Calculated properties

r²SCAN+rVV10 on r²SCAN geometries run on hexagonal AlN (aluminum nitride) (space group P63mc), (10-10) cleavage through a layer of substitutional Ca on Al sites, wurtzite structure, 1.62 Ca per nm² or 1 per 4 primitive cells of the plane, neutral cell, cut between atomic planes 1.79 Å apart, with Al and N outermost on both sides (remark: not checked against measurements; may depend on the slab's thickness) finished: change in relaxed cleavage energy per calcium atom (energy of segregation from the crystal to the cleaved surface, negative means embrittlement) = -3.64 eV, relative change in relaxed work of separation with respect to the pure crystal = -18.0 %, relaxed cleavage energy (sum over both faces) = 4.30 J/m²